With PBEsol, we obtain for the 1T-palladium ditelluride(10-10) surface (7.1-Å-thick slab) an electron work function of 4.86 eV.
With LDA, we obtain for O_N (site 4 of 4) in GeSi2N4 in P2_1/m (1/16 substitution) a substitutional energy of 0.58 eV.